Computed values

[HSE06] InK5O2S (#123): formation energy = -0.94 eV per atom
[PBEsol] AlZnAsO (#29): formation energy = -0.98 eV per atom
[PET-OMat-S (machine-learned potential)] Ga5N2AsSb2 (#160): formation energy = 0.09 eV per atom
[HSE06] ZnLa2Si (#225) (remark: doubtful: it includes the strain energy of another functional's geometry): formation energy = -0.50 eV per atom
[OFR2] CuNaFrPo2 (#119): formation energy = -0.40 eV per atom
[PBEsol] CoAg4 (#87): formation energy = 0.28 eV per atom
[PBEsol] Sc3S4 (#139): formation energy = -2.01 eV per atom
[r2SCAN-L] Co2ZrLaGe2 (#164) (remark: doubtful: it includes the strain energy of another functional's geometry): formation energy = -0.63 eV per atom
[PBEsol] Bi4Au3CuAg4 (#121): formation energy = 0.04 eV per atom
[r2SCAN] Al3Zn5P4 (Cm): formation energy = 0.16 eV per atom
[optPBE-vdW] NaLi3Be2Te2S2 (Cm): formation energy = -0.99 eV per atom
[WC] PbSi4C5 (I-4) (remark: doubtful: it includes the strain energy of another functional's geometry): formation energy = 0.15 eV per atom
[PET-MAD-S 1.6 (machine-learned potential)] ScKFr2I6 (#225): formation energy = -1.78 eV per atom
[LDA] SrPd2SiAs (I4mm): formation energy = -0.85 eV per atom
[PBEsol] cubic double perovskite MnSr2TeO6 (remark: not the ground state): formation energy = -2.07 eV per atom
[HSE06] CdFrCl3 (#194) (remark: doubtful: it includes the strain energy of another functional's geometry): formation energy = -1.61 eV per atom